Simulation summary

Within HSE06 + transition-state theory with r²SCAN prefactors, interstitial H in a-InGaZnO₄ cooled at a rate of 270 K ps⁻¹ (sample #8, 168 atoms) (remark: a learned potential made the glass; the activation energy is too high, to judge by measurements) is found to have a log10 of the defect's diffusivity in cm²/s (at 100 °C, Fermi level at the conduction band minimum, with trapping at charge -1) of -16.3, a log10 of the defect's diffusivity in cm²/s (at 200 °C, Fermi level at the conduction band minimum, with trapping at charge -1) of -13.2, a log10 of the defect's diffusivity in cm²/s (at 300 °C, Fermi level at the conduction band minimum, with trapping at charge -1) of -11.2 and a log10 of the defect's diffusivity in cm²/s (at 400 °C, Fermi level at the conduction band minimum, with trapping at charge -1) of -9.8.